PbHf(BO3)2 in R-3, #148 by DD-RSH-CAM with spin-orbit coupling -> theoretical difference between the lowest direct and fundamental band gaps (E_dir − Eg) in DD-RSH-CAM 0.18 eV
LaMoSbO6 in P-421m, #113 by DFT (r2SCAN) -> theoretical energy band gap 3.35 eV
GdHf16V(CN2)9N18 in P3m1 by DFT (r2SCAN) -> compression modulus 168 GPa
Ta3Nb2O11ClF in Cmcm, #63 by r2SCAN+D4 -> volumetric mass density 5.92 g/cm3, formation energy with respect to competing phases 78 meV/atom, density of states at the Fermi level 0.12 per eV per atom
CdSnGeO5 in C2/c, #15 by hybrid DFT (HSE06) -> magnetic moment 0.00 Bohr magnetons per atom
Ca2MgCo2Si2 in I4/mmm, #139 by r2SCAN+rVV10 -> volumetric mass density 3.50 g/cm3, formation energy with respect to competing phases 9 meV/atom, cohesive energy Ec 4.12 eV/atom, density of states at the Fermi level 0.48 per eV per atom
C54 NbSi2 by DFT (r2SCAN) -> theoretical energy band gap 0.00 eV [experimental value: NbSi2 (phase not stated): band gap 0 eV (metallic, no gap)]
K2Sn2O3 in Pmmn, #59 by r2SCAN+rVV10 -> shear modulus G 23 GPa, elastic modulus 54 GPa